DFT results

Calculations on a (203̄)-oriented surface of monoclinic Ti₉O₂N₈ [C2/m] with r²SCAN yield a surface energy of 1.4 J m⁻².

With r2SCAN+rVV10, we obtain for a (101̄)-oriented surface of monoclinic MnIn₂₃As₈Se₂₃Br [Cm] a surface energy of 0.6 J m⁻².

With r²SCAN, we obtain for a (211)-oriented surface of cubic Na₃LaMo₄O₁₂ [Im3̄] a surface energy of 1.4 J m⁻².

Calculations on a (001)-oriented surface of orthorhombic CrNb₁₄O₁₅ [Pmmm] with r²SCAN yield a surface energy of 1.3 J m⁻².

With r²SCAN, we obtain for a (011)-oriented surface of orthorhombic BaNi₂P₄ (spin-restricted) a surface energy of 0.7 J m⁻².

Calculations on a (101̄0)-oriented surface of trigonal NiCuIn₃ [P3m1] (spin-restricted) with r2SCAN+rVV10 yield a surface energy of 1.1 J m⁻².

Calculations on a (103)-oriented surface of tetragonal W₂Fe₂GaSb [I4̄2d] (spin-restricted) with r2SCAN+rVV10 yield a surface energy of 2.9 J m⁻².

Calculations on a (101̄7)-oriented surface of rhombohedral Zr₂WRe₃ [R3̄] with r²SCAN yield a surface energy of 3.1 J m⁻².

With r²SCAN, we obtain for the (11-1) surface of Sc7Ga(AsO4)8 [C2/m] a surface energy of 0.7 J m⁻².

Calculations on a (100)-oriented surface of monoclinic Zr₆Sn₂C [P2₁/c] with r²SCAN yield a surface energy of 1.4 J m⁻².

With r²SCAN, we obtain for the (311) surface of CaY2S4 [Fd-3m] a surface energy of 0.8 J m⁻².

With r²SCAN, we obtain for a (111̄)-oriented surface of monoclinic Ba₂Ca₃Si₂N₆ [C2/c] a surface energy of 0.9 J m⁻².

Calculations on a (100)-oriented surface of orthorhombic SbF₃ (antimony trifluoride) [Ama2] with r2SCAN+rVV10 yield a surface energy of 0.3 J m⁻².

Calculations on a (310)-oriented surface of cubic Ca₁₂IrPb₄ [Im3̄m] with r²SCAN yield a surface energy of 0.6 J m⁻².

With r²SCAN, we obtain for the (01-12) surface of Ag4CrSn3Te8 [R-3m] a surface energy of 0.3 J m⁻².

Calculations on a (112̄0)-oriented surface of trigonal Rb₄Sc₃Sb₃Se₈ [P3̄m1] with r2SCAN+rVV10 yield a surface energy of 0.5 J m⁻².

With r²SCAN, we obtain for a (202̄1)-oriented surface of hexagonal AgF (silver fluoride) [P6₃/mmc] a surface energy of 0.5 J m⁻².

With r2SCAN+rVV10, we obtain for a (011̄7)-oriented surface of trigonal Mg₃Sn₃Sb₂I₁₂ [P3m1] (remark: may be polar) a surface energy of 0.3 J m⁻².

Calculations on the (100) surface of BiGe3Te4 [Pm] with optB86b-vdW yield a surface energy of 0.3 J m⁻².

Calculations on a (121)-oriented surface of tetragonal Zr₁₅Ag₂Hg₂Sb [P4₂/m] with r2SCAN+rVV10 yield a surface energy of 2.1 J m⁻².

Calculations on a (211)-oriented surface of cubic TiIr₄Zn₃ [Im3̄m] with r²SCAN yield a surface energy of 2.5 J m⁻².

Calculations on a (112)-oriented surface of tetragonal ZrCuGe₂ [P4/nmm] with r²SCAN yield a surface energy of 1.5 J m⁻².

Calculations on a (105)-oriented surface of tetragonal AcCuSb₂ [I4/mmm] with PBEsol yield a surface energy of 0.8 J m⁻².

With r²SCAN, we obtain for a (001)-oriented surface of tetragonal Ba₂La₃AsSe₂S₂ [I4/mmm] a surface energy of 0.3 J m⁻².